Calculated properties

A P substitutional on N (6-fold site) in wurtsalt ZnZrN2 in P3m1, No. 156 (1 in every 18 substituted) was studied in r2SCAN+D3(BJ), where its computed widest gap in the density of states around E_F equals 2.138 eV and its computed HOMO-LUMO energy gap ΔE_HL equals 2.138 eV. The neutral Te vacancy (site 4 of 4) in Cd3ZnTe4 in Pmc21, No. 26 (32-atom supercell, elemental reference states) was studied in r2SCAN, where its formation enthalpy equals 2.99 eV. Within HSE06, the (100) surface of Ag3AsS4 in Pmn21 (3.9 Å film) is found to have a surface energy of 0.32 J/m2. the (001) V2NiSi2 surface in C2/m, No. 12 (film thickness 15.2 Å) was studied in r2SCAN, where its surface energy equals 2.59 J/m2.